First-principles data

PET-OMat-S (machine-learned potential) predicts that Hf2Ti2IrCu [P4/mmm] (under biaxial strain of -3.6% in the (001) plane) has an energy relative to the unstrained structure of 23.95 meV atom⁻¹ and an average in-plane normal stress (+ tensile, − compressive) of -6.488 GPa.